When trigonal tantalum niobium molybdenum phosphide (Ta₂NbMoP₄) (P3m1) (+3% isotropic strain within the (0001) plane) is calculated with r2SCAN, the V/N is 16 Å3/atom.
We ran GW (G0W0 from PBE) on monoclinic Al₂Ga₂P₃As (Pm) and found that its computed lowest direct band-gap energy E_dir is 2.138 eV.